| crystal | symmetry | system | theory | remark | result | expt. |
|---|---|---|---|---|---|---|
| wurtzite Al0.67Sc0.33N with Y on 16.7% of the cation sites | - | (0001) film at +3% biaxial strain, one quasi-random Al24Sc16Y8N48 cell, single domain | r²SCAN+rVV10 | this method missed its lab check | d33,eff of a clamped film along the film normal 29.28 pm/V | - |
| F on O's site in amorphous In-Ga oxide (In:Ga = 1:1) | - | at an O site originally bonded to Ga at 1.82 Å, In at 2.03 Å, Ga at 2.11 Å | HISS | a learned potential made the glass; not checked against measurements; one site in one model; the ion has left its site, so it's more like an interstitial near a neutral vacancy; includes a lasting rearrangement of the glass | charge-state transition level (+/-) under the CBM -0.09 eV | - |
| gadolinium- and germanium-doped Pca2_1 ZrO2 with the two dopants on 6.25% and 3.12% of the cation sites respectively and 1.56% of the O sites vacant for charge compensation | - | zero stress, single Zr29Gd2GeO63 SQS, single domain, axis 1 ∥ long axis, axis 3 ∥ P (fluorite reference) | DFT (LDA) | not checked against measurements | second-order elastic constant C11 342 GPa; second-order elastic constant C22 388 GPa; second-order elastic constant C33 378 GPa; second-order elastic constant C23 134 GPa; second-order elastic constant C13 120 GPa; second-order elastic constant C12 149 GPa | - |
| H3PO4 + Hf(OH)3(OHfF(OH)2) → P(O)(OH)2(OHfF(OH)2) + Hf(OH)4 (in aqueous solution) | - | pure water as a continuum only, non-dissociated solutes at 1 mol/L | ωB97M-V/C-PCM//B3LYP-D4 | checked against only a few measurements | ΔrG(25 °C) -3.9 kJ/mol | - |
| bare TiN(100) | - | reaction MoOF4 → MoOF3* + F* at a full inhibitor layer of acetic acid (bound by AcOH → C2H3O2* + ½ H2; 5.6 per nm²), 1.78 nm² cell | rev-vdW-DF2//r²SCAN+rVV10 | not checked against measurements; from a constrained structure, not a true saddle; the inhibitors move aside, over an unknown barrier | apparent barrier (transition state vs. separated reactants) 0.21 eV; TS energy on the inhibited surface relative to that on the uninhibited surface, each at its best site 3.45 eV | - |
| reaction TiBr4* + Al* → TiBr3* + AlBr* on Al-terminated γ-TiAl(110) | - | - | rev-vdW-DF2 | - | Ti–Br distance in the transition state, breaking bond 2.78 Å; TS Br···Al distance (bond formation) 2.83 Å; imaginary frequency of the transition state (magnitude, rigid slab) 29 cm-1; net charge on the adsorbate at the saddle point (Bader partitioning) -1.61 e; zero-point energy correction to the forward activation energy -0.01 eV | - |
| InGaZnO4 in the amorphous phase | - | O atom (neighbours Ga at 1.83 Å (which has 4 O), Zn at 1.97 Å (4 O), Zn at 2.04 Å (4 O), In at 2.41 Å (5 O); 2.52 Å from the defect) at interstitial H (charge -1; as H on metal; nearest metals In at 1.9 Å, Zn at 2.1 Å, Ga at 2.1 Å, Zn at 2.3 Å and In at 3.1 Å) | LAK ΔSCF on r²SCAN geometries | not checked against measurements; a learned potential made the glass; usually not the lowest form at this charge; without the cell's charged background, about 0.2 eV higher per unit of positive charge | oxygen 1s core-level binding energy minus its mean value in the film without defects 0.13 eV | - |
| bare (0001) face of beta-Si3N4 | - | C atom (in C5H7O2; bonded to H and 2 C, and to Si of the surface) of reacted acetylacetone (enol) (split into C5H7O2 (on N and Si) and H (on N)), surface concentration Γ = 0.67 nm⁻² | r²SCAN on r²SCAN+rVV10 geometries | the surface is metastable, as it has a lower form; other products may be lower | C Bader charge (ground state) -0.69 e; final-state Bader charge of C, including the core-hole charge -1.25 e; adsorbate Bader electron gain in the core-hole state (overstates charge transfer) 0.45 | - |
| reaction Ta((CH3)3CN)(N(CH3)2)3(NH3)* → Ta((CH3)3CN)(N(CH3)2)3(NH2)* + H* on N-terminated ε-TaN(10-11) | - | - | harmonic transition-state theory on r²SCAN+rVV10//rev-vdW-DF2 | the same calculation in rev-vdW-DF2 missed its lab check on barriers; further bonds break past the saddle | log10(k1/s⁻¹), forward step, T = 200 °C 10.6; log10(k1/s⁻¹), forward step, T = 300 °C 11.1; log10(k1/s⁻¹), forward step, T = 400 °C 11.4; common logarithm of the rate constant of the back reaction in s⁻¹ per site, at 300 °C and unit coverages -6.6 | - |
| amorphous In-Zn-O with In:Zn = 1:3 | - | H atom (neighbours Zn at 1.75 Å (which has 3 O), In at 1.93 Å (5 O); nearest O at 2.72 and 2.92 Å) at an O vacancy holding one H (charge +1; as H on metal; the missing O was bonded to 2 In and 2 Zn; nearest metals In at 2.1 Å, Zn at 2.2 Å, In at 2.5 Å, Zn at 2.7 Å and Zn at 2.7 Å) | DFT (r2SCAN) | such values missed their lab check, which had only other elements; a learned potential made the glass | ²H quadrupolar coupling constant (C_Q) 0.040 MHz; asymmetry parameter η of the electric field gradient tensor 0.59 | - |
| Ru(cyclo[C(CH2CH2)CHCHCHCH])(dmpd) adsorbed on Ru(10-11) | - | dmpd: 2,4-dimethylpentadienyl | optB88-vdW//rev-vdW-DF2 | the same calculation in rev-vdW-DF2 missed its lab check | E_form (ref. Ru(s), CH4(g), H2(g)) 9.66 eV | - |
| MoSi2 | #139 | (112) facet, outer planes as cut: Mo/Si/Si/Mo at depths of 0.0/0.6/1.3/2.0 Å, axes: 3.2 × 3.2 × 7.9 Å | r²SCAN+rVV10//rev-vdW-DF2 | not checked against measurements | E_vac − EF 3.56 eV | MoSi2 (I4/mmm): work function = 4.73 eV |